With DFT (LDA), we obtain for a neutral oxygen vacancy (3-fold site) in a sheet of MgH₄ZnO₄ (20 atoms/cell) a calculated widest gap in the density of states around EF of 2.580 eV and a calculated HOMO-LUMO gap of 2.580 eV. With DFT (LDA), we obtain for a (10-10)-oriented ε-tantalum(III) nitride surface (P-62m) (thickness t = 16.3 Å) a density of states N(E) averaged over approximately EF ± 0.2 eV of 0.232 states/eV per atom. With DFT-PBEsol, we obtain for the (110) surface of chalcopyrite CuInSe2 (I-42d) (4.1 Å film) a mean NN distance of 2.420 Å, a distance between the top and bottom atomic planes of the slab of 2.693 Å and a shortest interatomic contact of 2.318 Å. With optB86b-vdW, we obtain for a (100)-oriented tetragonal WGeSi surface (I4mm) (thickness t = 8.2 Å) a density of states N(E) averaged over approximately EF ± 0.2 eV of 0.560 states/eV per atom. Calculations on a (100)-oriented polar orthorhombic zirconium(IV) oxide surface (thickness t = 5.3 Å) with DFT-r2SCAN (remark: doubtful: it includes the strain energy of another functional's geometry) yield a surface energy γ of 1.33 J m⁻². Measurements on ZrO2 (phase not stated) find a mean surface energy of 0.6 J/m². Calculations on Li4SiO4 (Cmcm) with DFT-PBEsol yield an electron band mass of 0.62 mₑ. With r²SCAN+rVV10, we obtain for a sheet of rhombohedral NiO₈ICl (R3) (1 layer thick) a calculated band gap Eg of 2.07 eV. With DFT-PBEsol, we obtain for an antimony dopant on a silicon site in tetragonal LaMn₂Si₂ (I4/mmm) (-1.5% equibiaxial strain parallel to (001), Sb doping level 10%) a density of states N(E) averaged over approximately EF ± 0.4 eV of 0.653 states/eV per atom, a DOS spin polarization near EF of -8.95 %, a total magnetization of the cell of 17.05 μB and a largest atomic spin magnetic moment of 1.852 μB.